* AuCd-type IrMo: HSE (remark: not checked against measurements) areal ballistic conductance for transport normal to the (001) plane 0.866 ×10¹⁵ S/m², areal ballistic conductance for transport normal to the (100) plane 1.08 ×10¹⁵ S/m², areal ballistic conductance for transport normal to the (010) plane 1.13 ×10¹⁵ S/m², areal ballistic conductance for transport normal to the (110) plane 1.16 ×10¹⁵ S/m², areal ballistic conductance for transport normal to the (101) plane 1.02 ×10¹⁵ S/m², areal ballistic conductance for transport normal to the (011) plane 1.09 ×10¹⁵ S/m²